Crystal, Space group, System, Method, EA [eV]
BaZnCl₄(010) slab, Pbcn, "outermost layer 2 Cl, subsurface Ba, from the bulk band edges", HSE06, 2.0
Cs₂KMoF₆(100) slab, Fm3̄m, "outermost layer a half layer of Cs, subsurface F, from the bulk band edges", r2SCAN+U, -0.6
CaFe2O4-type strontium indate(100) slab, -, "outermost layer Sr, subsurface O, from the bulk band edges", HSE06, 1.8
LiCa2InGe2, Pnma, "(100) surface, ending in Li (out of LiCa) over Ca (out of LiCa) and CaIn, from the bulk band edges", HSE06, 2.1